Relaxed structures from a DFT study of these cases:
- H2 adsorbed on a full inhibitor layer of CF3COOH (bound by CF3COOH → C2OF3* + O* + ½ H2; 3.4 per nm²) on bare W(110)
- the reaction C2F3O* + H2 → C2HF3O + H* at a full inhibitor layer of CF3COOH (bound by CF3COOH → C2OF3* + O* + ½ H2; 3.4 per nm²) on bare W(110)

They can include metastable forms and reference structures, such as a clean host or a free molecule. Learned potentials proposed many of the starting structures, and made any amorphous part.

A slab (C10F15H2O10W84), relaxed in r2SCAN+rVV10 with the first 42 atoms held:
121
Lattice="12.9382 0 0 -5.9863 11.47 0 0 0 25" pbc="T T F"
W 3.862 0.273 6
W 11.586 0.819 6
W 6.373 1.365 6
W 1.159 1.912 6
W 8.883 2.458 6
W 3.669 3.004 6
W -1.545 3.55 6
W 6.179 4.096 6
W 0.965 4.643 6
W 8.69 5.189 6
W 3.476 5.735 6
W -1.738 6.281 6
W 5.986 6.827 6
W 0.772 7.374 6
W 8.497 7.92 6
W 3.283 8.466 6
W -1.931 9.012 6
W 5.793 9.558 6
W 0.579 10.104 6
W -4.635 10.651 6
W 3.09 11.197 6
W 0 0 8.235
W 7.724 0.546 8.235
W 2.51 1.092 8.235
W 10.235 1.639 8.235
W 5.021 2.185 8.235
W -0.193 2.731 8.235
W 7.531 3.277 8.235
W 2.317 3.823 8.235
W 10.042 4.37 8.235
W 4.828 4.916 8.235
W -0.386 5.462 8.235
W 7.338 6.008 8.235
W 2.124 6.554 8.235
W -3.09 7.101 8.235
W 4.635 7.647 8.235
W -0.579 8.193 8.235
W 7.145 8.739 8.235
W 1.931 9.285 8.235
W -3.283 9.832 8.235
W 4.441 10.378 8.235
W -0.772 10.924 8.235
W -1.76 6.278 10.415
W 8.513 7.927 10.443
W -1.913 9.019 10.432
W 3.867 0.284 10.474
W 11.583 0.812 10.451
W 6.376 1.388 10.509
W 1.165 1.904 10.508
W 8.897 2.458 10.481
W 3.682 3.013 10.456
W -1.536 3.545 10.477
W 6.152 4.119 10.496
W 0.968 4.632 10.468
W 8.669 5.18 10.499
W 3.462 5.733 10.476
W 5.979 6.84 10.478
W 0.772 7.369 10.465
W 3.296 8.478 10.495
W 5.805 9.577 10.529
W 0.592 10.131 10.493
W -4.632 10.632 10.507
W 3.073 11.212 10.492
W 2.57 1.011 12.614
W -0.41 5.515 12.621
W 2.118 6.437 12.638
W -3.064 7.117 12.559
W -0.62 8.129 12.592
W 10.288 1.771 12.7
W 5.03 2.172 12.73
W -0.192 2.688 12.667
W 7.548 3.275 12.689
W 2.39 3.784 12.702
W 10.078 4.384 12.714
W 4.836 4.876 12.688
W 7.345 6.132 12.725
W 4.58 7.699 12.69
W 7.149 8.651 12.729
W 1.894 9.227 12.708
W -3.237 9.819 12.668
W 4.371 10.487 12.713
W -0.744 10.888 12.679
W 12.845 0.133 12.765
W 7.809 0.605 12.788
O 9.046 5.803 13.822
O 2.889 7.831 13.843
O 0.185 9.457 13.847
O 6.041 0.778 13.893
O 2.714 10.616 13.914
C -4.478 11.123 14.13
C 9.035 2.987 14.239
O 1.002 3.609 14.187
C 6.063 3.63 14.219
C 0.959 5.067 14.17
O 6.233 5.054 14.201
C 5.626 9.136 14.173
O -4.566 9.673 14.189
O 9.027 1.565 14.303
O 5.715 10.57 14.255
C 1.828 0.137 15.52
F 2.176 1.446 15.459
F 10.565 4.285 15.533
F 5.102 7.284 15.514
C 5.738 3.163 15.639
C 9.41 3.558 15.613
C 1.192 5.523 15.593
C 5.355 8.617 15.566
F 4.598 2.429 15.652
F 1.009 6.847 15.709
H -2.348 7.677 15.875
F 2.438 5.238 16.024
H -3.075 7.749 16.022
F 6.7 2.377 16.137
F 8.476 4.39 16.085
F 4.312 9.213 16.145
F -3.131 10.94 16.066
F 0.79 0.034 16.353
F 0.339 4.918 16.431
F 6.417 8.786 16.365
F 9.618 2.603 16.511
F 5.558 4.188 16.468

A slab (C10F15H2O10W84), relaxed in r2SCAN+rVV10 with the first 42 atoms held:
121
Lattice="12.9382 0 0 -5.9863 11.47 0 0 0 25" pbc="T T F"
W 3.862 0.273 6
W 11.586 0.819 6
W 6.373 1.365 6
W 1.159 1.912 6
W 8.883 2.458 6
W 3.669 3.004 6
W -1.545 3.55 6
W 6.179 4.096 6
W 0.965 4.643 6
W 8.69 5.189 6
W 3.476 5.735 6
W -1.738 6.281 6
W 5.986 6.827 6
W 0.772 7.374 6
W 8.497 7.92 6
W 3.283 8.466 6
W -1.931 9.012 6
W 5.793 9.558 6
W 0.579 10.104 6
W -4.635 10.651 6
W 3.09 11.197 6
W 0 0 8.235
W 7.724 0.546 8.235
W 2.51 1.092 8.235
W 10.235 1.639 8.235
W 5.021 2.185 8.235
W -0.193 2.731 8.235
W 7.531 3.277 8.235
W 2.317 3.823 8.235
W 10.042 4.37 8.235
W 4.828 4.916 8.235
W -0.386 5.462 8.235
W 7.338 6.008 8.235
W 2.124 6.554 8.235
W -3.09 7.101 8.235
W 4.635 7.647 8.235
W -0.579 8.193 8.235
W 7.145 8.739 8.235
W 1.931 9.285 8.235
W -3.283 9.832 8.235
W 4.441 10.378 8.235
W -0.772 10.924 8.235
W -1.759 6.277 10.415
W 8.513 7.928 10.441
W -1.912 9.019 10.43
W 3.867 0.283 10.473
W 11.584 0.812 10.453
W 6.375 1.387 10.51
W 1.164 1.904 10.507
W 8.897 2.459 10.484
W 3.682 3.013 10.455
W -1.537 3.545 10.478
W 6.151 4.119 10.494
W 0.968 4.632 10.469
W 8.668 5.18 10.499
W 3.461 5.733 10.476
W 5.979 6.84 10.478
W 0.772 7.369 10.465
W 3.297 8.478 10.495
W 5.806 9.578 10.529
W 0.593 10.132 10.493
W -4.633 10.632 10.506
W 3.074 11.213 10.493
W 2.571 1.01 12.608
W -0.412 5.515 12.625
W 2.119 6.436 12.638
W -3.062 7.117 12.555
W -0.619 8.129 12.594
W 10.287 1.772 12.702
W 5.029 2.168 12.73
W -0.193 2.688 12.669
W 7.541 3.275 12.689
W 2.39 3.782 12.702
W 10.074 4.384 12.717
W 4.836 4.876 12.684
W 7.349 6.132 12.724
W 4.581 7.699 12.69
W 7.149 8.651 12.728
W 1.896 9.227 12.708
W -3.234 9.816 12.666
W 4.375 10.489 12.714
W -0.741 10.887 12.678
W 12.849 0.133 12.773
W 7.812 0.604 12.791
O 9.052 5.812 13.826
O 2.89 7.831 13.842
O 0.188 9.458 13.847
O 6.042 0.777 13.893
O 2.717 10.615 13.915
C -4.464 11.127 14.136
C 9.017 2.991 14.244
O 1.004 3.61 14.187
C 6.045 3.623 14.217
O 6.237 5.043 14.194
C 0.963 5.069 14.17
C 5.629 9.14 14.174
O -4.561 9.674 14.182
O 9.034 1.568 14.307
O 5.716 10.573 14.263
C 1.891 0.097 15.53
F 2.109 1.431 15.537
F 5.093 7.278 15.496
F 4.567 2.42 15.631
C 5.702 3.164 15.635
C 9.349 3.571 15.626
F 10.516 4.278 15.59
C 1.197 5.521 15.594
C 5.35 8.612 15.562
F 1.025 6.844 15.715
F 8.407 4.424 16.047
F 2.44 5.223 16.026
F -2.967 10.972 15.96
F 4.303 9.204 16.139
H 12.016 1.696 16.172
H -0.543 2.335 16.153
F 6.659 2.388 16.156
F 0.338 4.917 16.429
F 6.406 8.77 16.369
F -5.049 11.297 16.422
F 9.493 2.624 16.544
F 5.497 4.193 16.453

A slab (C8F12HO9W84), relaxed in r2SCAN+rVV10 with the first 42 atoms held:
114
Lattice="12.9382 0 0 -5.9863 11.47 0 0 0 25" pbc="T T F"
W 3.862 0.273 6
W 11.586 0.819 6
W 6.373 1.365 6
W 1.159 1.912 6
W 8.883 2.458 6
W 3.669 3.004 6
W -1.545 3.55 6
W 6.179 4.096 6
W 0.965 4.643 6
W 8.69 5.189 6
W 3.476 5.735 6
W -1.738 6.281 6
W 5.986 6.827 6
W 0.772 7.374 6
W 8.497 7.92 6
W 3.283 8.466 6
W -1.931 9.012 6
W 5.793 9.558 6
W 0.579 10.104 6
W -4.635 10.651 6
W 3.09 11.197 6
W 0 0 8.235
W 7.724 0.546 8.235
W 2.51 1.092 8.235
W 10.235 1.639 8.235
W 5.021 2.185 8.235
W -0.193 2.731 8.235
W 7.531 3.277 8.235
W 2.317 3.823 8.235
W 10.042 4.37 8.235
W 4.828 4.916 8.235
W -0.386 5.462 8.235
W 7.338 6.008 8.235
W 2.124 6.554 8.235
W -3.09 7.101 8.235
W 4.635 7.647 8.235
W -0.579 8.193 8.235
W 7.145 8.739 8.235
W 1.931 9.285 8.235
W -3.283 9.832 8.235
W 4.441 10.378 8.235
W -0.772 10.924 8.235
W 0.964 4.629 10.449
W 8.524 7.923 10.444
W -1.908 9.019 10.435
W 3.864 0.282 10.474
W 11.578 0.806 10.45
W 6.363 1.39 10.514
W 1.152 1.886 10.481
W 8.889 2.459 10.486
W 3.666 3.013 10.46
W -1.543 3.539 10.467
W 6.146 4.122 10.496
W 8.673 5.184 10.503
W 3.469 5.746 10.467
W -1.733 6.264 10.455
W 5.983 6.841 10.482
W 0.785 7.376 10.465
W 3.3 8.483 10.491
W 5.809 9.576 10.527
W 0.589 10.132 10.497
W -4.631 10.629 10.512
W 3.071 11.213 10.495
W 2.531 1.061 12.63
W -0.201 2.739 12.612
W 2.325 3.776 12.59
W -0.355 5.454 12.618
W 2.114 6.473 12.616
W -3.066 7.114 12.586
W -0.603 8.127 12.605
W 10.29 1.748 12.698
W 5.022 2.167 12.733
W 7.539 3.279 12.698
W 10.072 4.351 12.722
W 4.813 4.88 12.686
W 7.36 6.121 12.725
W 4.593 7.713 12.694
W 7.161 8.655 12.729
W 1.882 9.249 12.716
W -3.23 9.843 12.674
W 4.379 10.471 12.712
W -0.744 10.881 12.688
W 12.829 0.123 12.771
W 7.814 0.604 12.797
O 9.064 5.801 13.847
H -1.318 6.822 13.773
O 2.879 7.836 13.84
O 6.042 0.775 13.9
O 0.196 9.479 13.868
O 2.723 10.62 13.925
C -4.48 11.164 14.143
C 9.02 2.994 14.248
C 6.025 3.599 14.215
O 6.223 5.025 14.179
C 5.645 9.138 14.178
O -4.561 9.709 14.179
O 9.048 1.568 14.302
O 5.703 10.573 14.278
F 5.116 7.263 15.484
C 1.798 0.144 15.553
F 2.073 1.468 15.567
C 5.715 3.15 15.642
C 9.37 3.556 15.632
F 10.543 4.262 15.591
C 5.377 8.597 15.562
F 4.578 2.408 15.669
F 8.44 4.405 16.081
F -3.126 10.976 16.073
F 6.681 2.376 16.151
F 4.335 9.183 16.153
F 6.438 8.742 16.365
F -5.222 11.408 16.375
F 9.535 2.597 16.535
F 5.53 4.185 16.46

A slab (C8F12HO9W84), relaxed in r2SCAN+rVV10 with the first 42 atoms held:
114
Lattice="12.9382 0 0 -5.9863 11.47 0 0 0 25" pbc="T T F"
W 3.862 0.273 6
W 11.586 0.819 6
W 6.373 1.366 6
W 1.159 1.912 6
W 8.883 2.458 6
W 3.669 3.004 6
W -1.545 3.55 6
W 6.18 4.096 6
W 0.966 4.643 6
W 8.69 5.189 6
W 3.476 5.735 6
W -1.738 6.281 6
W 5.986 6.827 6
W 0.772 7.374 6
W 8.497 7.92 6
W 3.283 8.466 6
W -1.931 9.012 6
W 5.793 9.558 6
W 0.579 10.104 6
W -4.635 10.651 6
W 3.09 11.197 6
W 0 0 8.235
W 7.724 0.546 8.235
W 2.51 1.092 8.235
W 10.235 1.639 8.235
W 5.021 2.185 8.235
W -0.193 2.731 8.235
W 7.531 3.277 8.235
W 2.317 3.823 8.235
W 10.042 4.37 8.235
W 4.828 4.916 8.235
W -0.386 5.462 8.235
W 7.338 6.008 8.235
W 2.124 6.554 8.235
W -3.09 7.1 8.235
W 4.635 7.647 8.235
W -0.579 8.193 8.235
W 7.145 8.739 8.235
W 1.931 9.285 8.235
W -3.283 9.832 8.235
W 4.442 10.378 8.235
W -0.772 10.924 8.235
W 8.527 7.923 10.447
W -1.909 9.018 10.429
W 3.865 0.28 10.475
W 11.58 0.807 10.452
W 6.365 1.393 10.513
W 1.153 1.886 10.478
W 8.889 2.46 10.487
W 3.668 3.013 10.461
W -1.543 3.538 10.462
W 6.148 4.124 10.495
W 0.965 4.63 10.453
W 8.671 5.184 10.502
W 3.47 5.746 10.46
W -1.734 6.263 10.45
W 5.98 6.842 10.481
W 0.781 7.377 10.473
W 3.299 8.482 10.492
W 5.811 9.579 10.528
W 0.59 10.132 10.497
W -4.63 10.631 10.51
W 3.073 11.216 10.495
W 2.538 1.053 12.628
W -0.192 2.745 12.608
W 2.331 3.767 12.591
W -0.356 5.463 12.609
W 2.131 6.468 12.639
W -3.057 7.122 12.572
W -0.618 8.138 12.622
W 10.295 1.763 12.701
W 5.031 2.166 12.733
W 7.541 3.289 12.693
W 10.09 4.376 12.718
W 4.803 4.889 12.685
W 7.343 6.129 12.72
W 4.574 7.729 12.7
W 7.156 8.663 12.722
W 1.912 9.281 12.695
W -3.214 9.828 12.677
W 4.383 10.483 12.717
W -0.727 10.883 12.687
W 12.836 0.128 12.768
W 7.819 0.615 12.802
O 9.056 5.815 13.826
H 0.406 6.725 13.765
O 6.051 0.781 13.904
O 2.87 7.85 13.857
O 0.208 9.466 13.867
O 2.73 10.64 13.931
C -4.469 11.167 14.137
C 9.03 3.014 14.242
C 6.024 3.61 14.211
O 6.221 5.032 14.177
C 5.645 9.142 14.178
O -4.559 9.71 14.169
O 9.046 1.588 14.301
O 5.711 10.578 14.276
F 5.122 7.272 15.495
C 1.802 0.14 15.551
F 2.075 1.465 15.572
C 5.712 3.161 15.639
C 9.378 3.58 15.625
F 10.545 4.294 15.58
C 5.386 8.605 15.566
F 4.579 2.415 15.666
F 6.682 2.393 16.149
F 8.442 4.422 16.075
F -3.123 10.972 16.073
F 4.35 9.196 16.162
F 6.453 8.751 16.361
F -5.22 11.401 16.369
F 9.553 2.623 16.529
F 5.522 4.197 16.454

A slab (C8F12HO9W84), relaxed in r2SCAN+rVV10 with the first 42 atoms held:
114
Lattice="12.9382 0 0 -5.9863 11.47 0 0 0 25" pbc="T T F"
W 3.862 0.273 6
W 11.586 0.819 6
W 6.373 1.365 6
W 1.159 1.912 6
W 8.883 2.458 6
W 3.669 3.004 6
W -1.545 3.55 6
W 6.179 4.096 6
W 0.965 4.643 6
W 8.69 5.189 6
W 3.476 5.735 6
W -1.738 6.281 6
W 5.986 6.827 6
W 0.772 7.374 6
W 8.497 7.92 6
W 3.283 8.466 6
W -1.931 9.012 6
W 5.793 9.558 6
W 0.579 10.104 6
W -4.635 10.651 6
W 3.09 11.197 6
W 0 0 8.235
W 7.724 0.546 8.235
W 2.51 1.092 8.235
W 10.235 1.639 8.235
W 5.021 2.185 8.235
W -0.193 2.731 8.235
W 7.531 3.277 8.235
W 2.317 3.823 8.235
W 10.042 4.37 8.235
W 4.828 4.916 8.235
W -0.386 5.462 8.235
W 7.338 6.008 8.235
W 2.124 6.554 8.235
W -3.09 7.101 8.235
W 4.635 7.647 8.235
W -0.579 8.193 8.235
W 7.145 8.739 8.235
W 1.931 9.285 8.235
W -3.283 9.832 8.235
W 4.441 10.378 8.235
W -0.772 10.924 8.235
W 8.528 7.924 10.448
W -1.908 9.015 10.436
W 3.863 0.279 10.475
W 11.58 0.814 10.455
W 6.362 1.391 10.513
W 1.154 1.879 10.479
W 8.886 2.459 10.485
W 3.666 3.014 10.462
W -1.544 3.539 10.468
W 6.146 4.124 10.493
W 0.964 4.634 10.457
W 8.67 5.183 10.506
W 3.47 5.749 10.463
W -1.73 6.268 10.452
W 5.984 6.842 10.478
W 0.78 7.374 10.464
W 3.301 8.485 10.494
W 5.809 9.58 10.529
W 0.591 10.133 10.496
W -4.63 10.63 10.509
W 3.07 11.216 10.492
W 2.531 1.056 12.623
W -0.225 2.748 12.649
W 2.359 3.783 12.578
W -0.313 5.445 12.628
W 2.122 6.47 12.622
W -3.047 7.127 12.576
W -0.607 8.109 12.605
W 10.276 1.766 12.707
W 5.031 2.154 12.73
W 7.532 3.281 12.7
W 10.041 4.369 12.696
W 4.822 4.884 12.688
W 7.355 6.13 12.718
W 4.603 7.707 12.689
W 7.158 8.665 12.726
W 1.892 9.245 12.712
W -3.229 9.834 12.678
W 4.37 10.487 12.712
W -0.741 10.875 12.681
W 12.829 0.138 12.766
W 7.816 0.603 12.797
O 9.059 5.825 13.833
O 2.892 7.833 13.836
O 6.039 0.765 13.901
O 0.189 9.455 13.856
O 2.717 10.616 13.929
H -0.236 4.1 13.965
C -4.48 11.167 14.138
C 6.007 3.579 14.217
O 6.252 4.994 14.17
C 5.639 9.145 14.172
O -4.566 9.711 14.181
O 9.041 1.568 14.312
C 9.003 2.992 14.253
O 5.704 10.58 14.267
C 1.794 0.156 15.546
F 2.062 1.483 15.549
F 5.126 7.271 15.485
C 5.695 3.146 15.649
C 9.347 3.565 15.635
F 10.519 4.262 15.602
C 5.372 8.608 15.558
F 4.565 2.398 15.678
F 8.412 4.42 16.065
F 4.323 9.186 16.144
F -3.127 10.998 16.071
F 6.665 2.386 16.17
F 6.429 8.767 16.363
F -5.225 11.422 16.369
F 9.493 2.61 16.546
F 5.499 4.191 16.452

A slab (C8F12HO9W84), relaxed in r2SCAN+rVV10 with the first 42 atoms held:
114
Lattice="12.9382 0 0 -5.9863 11.47 0 0 0 25" pbc="T T F"
W 3.862 0.273 6
W 11.586 0.819 6
W 6.373 1.366 6
W 1.159 1.912 6
W 8.883 2.458 6
W 3.669 3.004 6
W -1.545 3.55 6
W 6.18 4.096 6
W 0.966 4.643 6
W 8.69 5.189 6
W 3.476 5.735 6
W -1.738 6.281 6
W 5.986 6.827 6
W 0.772 7.374 6
W 8.497 7.92 6
W 3.283 8.466 6
W -1.931 9.012 6
W 5.793 9.558 6
W 0.579 10.104 6
W -4.635 10.651 6
W 3.09 11.197 6
W 0 0 8.235
W 7.724 0.546 8.235
W 2.51 1.092 8.235
W 10.235 1.639 8.235
W 5.021 2.185 8.235
W -0.193 2.731 8.235
W 7.531 3.277 8.235
W 2.317 3.823 8.235
W 10.042 4.37 8.235
W 4.828 4.916 8.235
W -0.386 5.462 8.235
W 7.338 6.008 8.235
W 2.124 6.554 8.235
W -3.09 7.1 8.235
W 4.635 7.647 8.235
W -0.579 8.193 8.235
W 7.145 8.739 8.235
W 1.931 9.285 8.235
W -3.283 9.832 8.235
W 4.442 10.378 8.235
W -0.772 10.924 8.235
W 11.577 0.808 10.449
W 8.53 7.923 10.447
W -1.907 9.017 10.436
W 3.863 0.283 10.477
W 6.364 1.393 10.513
W 1.153 1.884 10.482
W 8.887 2.46 10.486
W 3.665 3.016 10.462
W -1.544 3.538 10.462
W 6.147 4.123 10.495
W 0.967 4.635 10.454
W 8.674 5.183 10.505
W 3.47 5.746 10.467
W -1.728 6.268 10.451
W 5.985 6.842 10.479
W 0.783 7.379 10.463
W 3.3 8.485 10.493
W 5.811 9.577 10.529
W 0.59 10.136 10.495
W -4.63 10.63 10.508
W 3.071 11.215 10.493
W 2.534 1.048 12.626
W -0.203 2.722 12.615
W 2.341 3.795 12.613
W -0.33 5.468 12.607
W 2.13 6.492 12.621
W -3.046 7.123 12.575
W -0.602 8.122 12.605
W 10.287 1.763 12.7
W 5.019 2.169 12.734
W 7.538 3.285 12.698
W 10.075 4.369 12.71
W 4.813 4.885 12.689
W 7.356 6.128 12.719
W 4.601 7.714 12.691
W 7.162 8.657 12.727
W 1.891 9.263 12.708
W -3.227 9.832 12.676
W 4.374 10.487 12.714
W -0.742 10.886 12.682
W 12.836 0.124 12.766
W 7.813 0.609 12.798
H 0.602 4.033 13.732
O 9.064 5.816 13.829
O 2.889 7.851 13.84
O 6.04 0.78 13.898
O 0.191 9.465 13.858
O 2.721 10.629 13.929
C -4.477 11.16 14.141
C 9.024 3 14.245
C 6.022 3.589 14.217
O 6.243 5.009 14.173
C 5.642 9.137 14.173
O -4.563 9.704 14.184
O 9.042 1.575 14.304
O 5.71 10.572 14.265
C 1.798 0.149 15.549
F 2.076 1.474 15.549
F 5.122 7.27 15.494
C 5.719 3.149 15.649
C 9.38 3.567 15.625
F 10.549 4.276 15.574
C 5.377 8.605 15.562
F 4.585 2.406 15.686
F 8.448 4.414 16.076
F -3.13 10.984 16.078
F 6.69 2.382 16.158
F 4.334 9.192 16.15
F 6.439 8.76 16.363
F -5.225 11.425 16.37
F 9.553 2.611 16.53
F 5.535 4.19 16.459
